Computed values

[B2GP-PLYP-D3(BJ)//ωB97X-D3(BJ)] gas-phase dissociative ionization e⁻ + InBr3(SMe2) → InBr2(SMe2)⁺ + Br + 2 e⁻ (remark: not checked against measurements): E_th (thermochemical, 0 K) = 10.06 eV